[DFT-r2SCAN] CoIr2Pd (R3m, #160): formation energy = 0.08 eV per atom